Computed values

## orthorhombic BiGa2In4 (Cmmm, orthorhombic)
r²SCAN results
computed Eg: 0.0 eV

## trigonal ordered Ba0.5Ca0.5TcO4 (P-3m1, trigonal)
r²SCAN results
nearest-neighbour Tc–O distance: 1.75 Å
nearest-neighbour Ca–O distance: 2.32 Å
nearest-neighbour Ba–O distance: 2.78 Å

## hexagonal Al3Cu2CoHf3 (P-62m, hexagonal)
r²SCAN results
density of states at the Fermi level: 0.58 per eV per atom

## tetragonal AlRu3Zr2 (P4/mmm, tetragonal)
r²SCAN results
average QTAIM charge of Zr: 1.56 e
average QTAIM charge of Ru: -1.60 e
average QTAIM charge of Al: 1.69 e

## tetragonal ordered BaZn2In0.5Ga1.5 (P-4m2, tetragonal)
r²SCAN results
elastic shear modulus: 33.6 GPa
modulus of elasticity in tension: 82.8 GPa
Poisson ratio: 0.23
crystal density: 6.27 g cm⁻³
bulk modulus (K): 51.3 GPa
A^U: 0.36

## rhombohedral Ga3Co8Fe4Si (R-3m, rhombohedral)
r²SCAN results
E_form: -0.3 eV per atom

## Ba2RhAu (Amm2)
r²SCAN results
Ba 5p PDOS per atom integrated over occupied states: 6.0
occupied Ba 5p band centre relative to EF: -13.68 eV
Rh 4d PDOS per atom integrated over occupied states: 9.0
occupied Rh 4d band centre relative to EF: -1.07 eV
Au 5d PDOS per atom integrated over occupied states: 9.8
occupied Au 5d band centre relative to EF: -4.53 eV

## Rb3Sb2OCl10 (I4/mmm)
r2SCAN+rVV10 results
orbital-resolved DOS at EF for Sb 5s (eV⁻¹ per Sb atom): 0.65
orbital-resolved DOS at EF for Sb 5p (eV⁻¹ per Sb atom): 0.006
orbital-resolved DOS at EF for O 2p (eV⁻¹ per O atom): 0.008
orbital-resolved DOS at EF for Cl 3p (eV⁻¹ per Cl atom): 0.24

## trigonal Ga2Pd2MgSr (P-3m1, trigonal)
r²SCAN results
spectral width of the indefinite-permittivity range: 0.36 eV
absorptive part ε2 of the interband dielectric function averaged from 800 to 2500 nm: 23

## C30H22Br8Cd2N4O12 (P-1)
HSE06 results
computed Eg: 4.4 eV

## trigonal Zn6CuZr2 (P-3m1, trigonal)
r²SCAN results
magnitude of CQ(Cu): 7.32 MHz
Cu NQR frequency ν_NQR (highest line): 3.66 MHz
zinc electric field gradient (Vzz): 2.55 ×10²¹ V/m²
(Vxx − Vyy)/Vzz at the Zn site: 0.35
magnitude of CQ(Zn): 7.53 MHz
Zn NQR frequency ν_NQR (highest line): 2.21 MHz

## orthorhombic Ho3CsTe5 (Pnma, orthorhombic)
r2SCAN+rVV10 results
E_form: -1.7 eV per atom

## Na3Sn2TaSe6 (C2/m)
r2SCAN+rVV10 results
computed spin-orbit-corrected direct band-gap energy: 0.32 eV

## tetragonal ordered PtCd0.5Zn0.5 (P4/mmm, tetragonal)
r²SCAN results
cadmium electric field gradient (Vzz): -6.01 ×10²¹ V/m²
(Vxx − Vyy)/Vzz at the Cd site: 0.00
zinc electric field gradient (Vzz): -1.85 ×10²¹ V/m²
(Vxx − Vyy)/Vzz at the Zn site: 0.00
magnitude of CQ(Zn): 5.47 MHz
Zn NQR frequency ν_NQR (highest line): 1.64 MHz

## orthorhombic Hf2BC (Cmcm, orthorhombic)
r²SCAN results
worst-axis resistivity scaling figure of merit ρ0 × λ: 24.8 ×10⁻¹⁶ Ω m²

## monoclinic TbCeRb2Se4 (P2/m, monoclinic)
r2SCAN+rVV10 results
nearest-neighbour Tb–Se distance: 2.90 Å
nearest-neighbour Ce–Se distance: 2.98 Å
nearest-neighbour Rb–Se distance: 3.39 Å

## L21 AlVNi2
r²SCAN results
mean Bader atomic volume of nickel: 15.7 Å3
mean Bader atomic volume of vanadium: 9.8 Å3
mean Bader atomic volume of aluminum: 6.2 Å3

## orthorhombic Ag8TeSe6 (Pmn21, orthorhombic)
HSE06 results
computed minimum direct band gap: 1.03 eV
computed Eg^SOC: 0.26 eV
computed spin-orbit-corrected direct band-gap energy: 0.97 eV

## monoclinic CuAc4O7 (C2/m, monoclinic)
r²SCAN results
magnetization M: 0.0 μB per atom

## CeS (Fm-3m)
r²SCAN results
orbital-resolved DOS at EF for Ce 5d (eV⁻¹ per Ce atom): 0.75
orbital-resolved DOS at EF for Ce 4f (eV⁻¹ per Ce atom): 0.84
orbital-resolved DOS at EF for S 3p (eV⁻¹ per S atom): 0.039

## rhombohedral ZnSmPO (R-3m, rhombohedral)
r²SCAN results
oxygen electric field gradient (Vzz): -1.46 ×10²¹ V/m²
(Vxx − Vyy)/Vzz at the O site: 0.00
magnitude of CQ(O): 0.906 MHz
O NQR frequency ν_NQR (highest line): 0.272 MHz

## orthorhombic Pt4Y3Ca3 (Amm2, orthorhombic)
r²SCAN results
L* (CIELAB colour): 75
CIE 1976 a* coordinate: 2
b* value: 5
metric chroma C*ab: 6

## CrH2P3O10 (P21/c)
r2SCAN+U results
nearest-neighbour H–O distance: 0.98 Å
nearest-neighbour P–O distance: 1.49 Å
nearest-neighbour Cr–O distance: 1.94 Å

## Zr2TaAlB8 (P6/mmm)
r²SCAN results
E_form: -0.7 eV per atom

## tetragonal Bi3Pd4Sr2Sb (P-4m2, tetragonal)
r2SCAN+rVV10 results
crystal density: 9.08 g cm⁻³

## monoclinic ScRbI4 (C2/c, monoclinic)
r2SCAN+rVV10 results
average QTAIM charge of Rb: 0.85 e
average QTAIM charge of Sc: 1.81 e
average QTAIM charge of I: -0.67 e

## monoclinic C12H16N4Na (C2/c, monoclinic)
r2SCAN+rVV10 results
average QTAIM charge of Na: 0.87 e
average QTAIM charge of C: 0.18 e
average QTAIM charge of N: -1.22 e
average QTAIM charge of H: 0.11 e

## tetragonal InRh4Ba2Sb3 (P-4m2, tetragonal)
r²SCAN results
E_form: -0.7 eV per atom

## Fe3(AsO4)2(O2)4 (P1)
r2SCAN+U results
Fe 3d PDOS per atom integrated over occupied states: 5.7
normalized first moment of the occupied Fe 3d projected density of states about the VBM: -5.16 eV
As 4s PDOS per atom integrated over occupied states: 0.5
normalized first moment of the occupied As 4s projected density of states about the VBM: -8.96 eV
As 4p PDOS per atom integrated over occupied states: 1.1
normalized first moment of the occupied As 4p projected density of states about the VBM: -4.97 eV

## Hf4NiZn (P4/mcc)
r²SCAN results
L* (CIELAB colour): 80
CIE 1976 a* coordinate: -1
b* value: 10
metric chroma C*ab: 10

## NaLaTe2O6 (C2/c)
r²SCAN results
Te 5p PDOS per atom integrated over occupied states: 1.9
normalized first moment of the occupied Te 5p projected density of states about the VBM: -4.65 eV
O 2p PDOS per atom integrated over occupied states: 5.0
normalized first moment of the occupied O 2p projected density of states about the VBM: -3.00 eV

## hexagonal Y4C2BiSb (P-6m2, hexagonal)
r²SCAN results
E_form: -0.8 eV per atom